* Cl in place of Al at the Σ = 9 (221) symmetric tilt grain boundary (tilt axis [1-10]) in CsCl-type RuAl, Γ = 1/0.80 atoms/nm²: DFT (r2SCAN) (remark: not checked against measurements) segregation energy from a substitutional site in bulk RuAl (negative if bound) (most stable site) -1.19 eV